First-principles data

Task: estimate the HSE06 hybrid DFT result for RaSeS (P$\bar{1}$, No. 2).
Answer: calculated band gap 1.79 eV

Q: What does r2SCAN+rVV10 give for SrSnP(110) surface (P4/nmm, No. 129)?
A: The surface energy σ is 0.54 J/m2.